compound	space group	system	method	average volume per atom [Å3/atom]
Fe<sub>4</sub>CuPd<sub>2</sub>Ni	P4/mmm, no. 123	-	EAM (force field)	12.6
ilmenite-type zinc tin trioxide	-	uniaxial strain ε = -0.5% along [0001]	DFT (PBEsol)	11.4
MgYNO	Pca2<sub>1</sub>, no. 29	-	SevenNet-0 (machine-learned potential)	13.3
In<sub>3</sub>GaAs<sub>2</sub>Sb<sub>2</sub>	Pmm2, no. 25	(001) plane strained biaxially by -1.5%	GAM	32.4